Computed values

compound; symmetry; case; functional; remark; result
H interstitial near the amorphous HfO2/amorphous InGa3Zn2O8 interface; -; 3.8 Å from interface 2 in a-HfO2, bonded to 1 O for q = +1 and to 3 Hf for q = -1, E_F at the VBM of a-InGa3Zn2O8, relative to H2 molecules; HISS; "one site in one model; not checked against measurements"; "formation energy of the defect with charge q = +1 -3.84 eV; formation energy of the defect with charge q = 0 2.39 eV"
O adsorbed on Ir(111); -; 1.7 O atoms per nm², energetically preferred site; rev-vdW-DF2; -; "height of O relative to the top atomic plane of the clean surface 1.32 Å; r(O–nearest Ir) 2.06 Å; net charge on oxygen (Bader partitioning) -0.73 e"
O⁺ fragment ion production via e⁻ + SO2I2 → SOI2 + O⁺ + 2e⁻ in the gas phase; -; -; CCSD(T)//ωB97X-D3(BJ); not checked against measurements; thermochemical threshold at 0 K 17.45 eV
thermal ALD of CoAl on Al/Co-terminated CoAl(110) from CoCp2, then Al(CH3)2Cl, then H2; -; doses: 10 Pa for 2 s then 100 Pa for 10 s then 100 Pa for 10 s, with 5 s purges; a mean-field microkinetic model on r2SCAN+rVV10//rev-vdW-DF2 (worse than guessing on published processes); "this model missed its lab check; the model has no sink for the precursor's carbon, so any that stays limits growth; the slab's lower magnetic state isn't used; near this end, deposition starts late, within 200 more cycles; near this end, the cycles swing, perhaps falsely, and their mean is taken"; lowest deposition temperature within the ALD window, scanned from 50 to 400 °C 350 °C
4H-SiC; P63mc; As on Si's site next to interstitial O, 4H polytype, charge -1, on the Si site with 4 C at 1.88 to 1.89 Å, atom: As with 4 C at 1.94 Å, part of the defect; PBEsol ΔSCF on r2SCAN geometries; such values missed their lab check; As 3d XPS chemical shift vs. As on the Si site (q = +1) -0.79 eV
reaction Mo(PhMe)2(g) + 7 chd(g) → Mo(s) + 28/3 C6H6(g) + 8 H2(g); -; chd: 1,3-cyclohexadiene; r2SCAN+rVV10//rev-vdW-DF2; this method missed its lab check, putting depositions too far uphill; "reaction energy without zero-point or thermal corrections -1.02 eV; thermodynamic driving force as ΔG of reaction at 200 °C, each gas at 1 bar -7.91 eV; thermodynamic driving force as ΔG of reaction at 300 °C, each gas at 1 bar -9.01 eV; thermodynamic driving force as ΔG of reaction at 400 °C, each gas at 1 bar -10.14 eV"
H-terminated Si0.5Ge0.5(100)-(2×1) surface with one H per dimer atom; -; etch step (*Ge)(*GeH)(*Si)SiH + HCl(g) → (*Ge)(*GeH)(*Si)SiCl + H2(g) (HCl replacing H), Si site, starting bonds (Å): H 1.49, Si 2.36, Ge 2.40, Ge 2.45, cell 1.22 nm²; ωB97M-V//r2SCAN+rVV10 with a CCSD(T) cluster correction; "r2SCAN+rVV10 missed its lab check on barriers; one random arrangement of the alloy"; "activation energy E_a, referenced to the adsorbed state 1.47 eV; transition-state energy vs. reactants at infinite separation 1.29 eV; reverse activation barrier relative to the adsorbed products 2.12 eV; overall barrier height with desorption, max(E_j − E_i) for state j after state i 1.47 eV"
vacancy-compensated Sc-doped HfO2 in the antipolar Pbca structure, 12.5% Sc on cation sites, 3.12% V_O on O sites; -; fully relaxed, single Hf28Sc4O62 SQS; r2SCAN+rVV10; -; "average QTAIM atomic charge of Sc 2.13 e; average QTAIM atomic charge of Hf 2.72 e; average QTAIM atomic charge of O -1.37 e"
amorphous In-Ga-Zn oxide (In:Ga:Zn = 1:3:6); -; "O atom (neighbours Ga at 1.88 Å (which has 4 O), Zn at 2.03 Å (3 O), Zn at 2.06 Å (4 O), Zn at 2.34 Å (5 O); 2.49 Å from the defect) at an O vacancy holding one H (charge +1; as H on metal; the missing O was bonded to 1 Ga and 3 Zn; nearest metals Zn at 1.7 Å, Zn at 1.9 Å, Zn at 2.2 Å, Ga at 2.9 Å and Zn at 2.9 Å)"; LAK on r2SCAN geometries; "such values missed their lab check; a learned potential made the glass"; "¹⁷O quadrupole coupling C_Q (eQV_zz/h) -4.19 MHz; η_Q 0.71"
Mg1 O1; No. 225; vacancy-fluorine pair (v_Mg–F_O), most stable geometry for each charge state; HSE06; not checked against measurements; "change in charged-state formation energy at E_F = VBM, q = -1, hydrostatic ΔV/V = -1.5% 38 meV; change in charged-state formation energy at E_F = VBM, q = -1, hydrostatic ΔV/V = +1.5% -44 meV; strain-induced change in formation energy of the defect in charge state -1 with the Fermi level at the valence band maximum, most favourable orientation, (001) biaxial strain of -2% -39 meV; strain-induced change in formation energy of the defect in charge state -1 with the Fermi level at the valence band maximum, most favourable orientation, (001) biaxial strain of +2% -178 meV; ΔE_form (-1% strain, uniaxial stress ∥ [110], q = -1, E_F at VBM, most stable orientation) -25 meV; ΔE_form (+1% strain, uniaxial stress ∥ [110], q = -1, E_F at VBM, most stable orientation) -79 meV"
the gas-phase reaction GaH3(PMe3) → GaH3 + PMe3; -; -; PBE0-D3(BJ); this method missed its lab check; "bond strength as the dissociation enthalpy at T = 298 K 107.3 kJ mol⁻¹; reaction entropy ΔS_r (298 K, 1 bar) 134 J/(mol K)"
clean InN(0001) surface with indium adatoms in a (2×2) arrangement; -; "reaction H2O(g) → OH* + H* (dissociative adsorption; OH goes to the In rest atom and H to the In adatom) at an adatom and the nearest rest atom (bare In and bare In), surface supercell of 1.30 nm²"; rev-vdW-DF2//r2SCAN+rVV10; "r2SCAN+rVV10 missed its lab check on barriers; its electronic state is in doubt"; saddle-point energy relative to the separated reactants 0.03 eV
InGaZnO4 (R3m) with Ti on 11.1% of the In sites (1.4×10²¹ cm⁻³); -; crystal with Ga and Zn in separate layers, periodic array of neutral dopants, at the undoped r2SCAN lattice, no spin-orbit coupling; LAK on r2SCAN geometries; "not checked against measurements; its carriers are neither clearly free nor bound"; "mean energy of the lowest majority-spin Ti d level in the conduction band (above the valence band edge) 2.78 eV; bottom of the lowest majority-spin Ti d level in the conduction band (above the valence band edge) 2.65 eV; top of the lowest majority-spin Ti d level in the conduction band (above the valence band edge) 2.93 eV; occupancy of the lowest majority-spin Ti d level in the conduction band 75 %; share on Ti of the lowest majority-spin Ti d level in the conduction band 78 %"
bond cleavage in SiH3SiH2SiH2* to yield SiH2SiH2* and SiH3* on the Si-terminated TiSi(210) slab (bulk cell with b < c < a); -; -; harmonic transition-state theory on optB88-vdW//rev-vdW-DF2; "the same calculation in rev-vdW-DF2 missed its lab check on barriers; an adsorbate has partly split"; "200 °C forward rate constant, log10(k/s⁻¹) 7.4; 300 °C forward rate constant, log10(k/s⁻¹) 8.4; 400 °C forward rate constant, log10(k/s⁻¹) 9.1"
N2 O1 Si2; No. 36; fluorine on the nitrogen site; DD-RSH-CAM; -; "F–Si nearest-neighbour bond length for charge -2 1.87 Å; off-centre displacement of the F atom at charge -2 1.93 Å"
bare RuO2(110); -; aniline adsorbed, 1.18 nm² cell; r2SCAN+rVV10; r2SCAN+rVV10's magnetism here may be an artefact; adsorption energy of the intact molecule, negative when bound -2.50 eV